ordered ZrSe0.5S0.5 (Imma)
functional: BEEF-vdW
enthalpy of formation: -1.31 eV atom⁻¹

ordered Cs0.5Na0.5CdSb (P-3m1)
functional: r²SCAN
enthalpy of formation: -0.48 eV atom⁻¹

Ti2PtAl3 (Cmmm)
functional: GGA-PBEsol
enthalpy of formation: -0.67 eV atom⁻¹

In4HgSeTe2 (P2/m)
functional: LDA
remark: doubtful: it includes the strain energy of another functional's geometry
enthalpy of formation: -0.25 eV atom⁻¹